Computed values

WC predicts that fcc Mo (remark: doubtful: it includes the strain energy of another functional's geometry) has a total energy with respect to the body-centered cubic phase of 435.1 meV per atom. LDA (VWN) gives rhombohedral K (space group R-3m) (remark: doubtful: it includes the strain energy of another functional's geometry) a total energy with respect to the body-centered cubic phase of -3.14 meV per atom. SevenNet-l3i5 (machine-learned potential) gives face-centered cubic Nb a total energy with respect to the body-centered cubic phase of 106.2 meV per atom. LDA (VWN) gives fcc In (remark: doubtful: it includes the strain energy of another functional's geometry) a total energy with respect to the body-centered cubic phase of -17.29 meV per atom. spline MEAM (force field) predicts that hexagonal close-packed Ta has a total energy with respect to the body-centered cubic phase of 223.8 meV per atom.